[HSE06] amorphous Si2N2O, Bi on Si's site, mean over sites (remark: this method failed its lab check in oxides; a learned potential made the glass; only 2 of 6 sites gave a value): effective correlation energy U for charge state -1 = 3.82 eV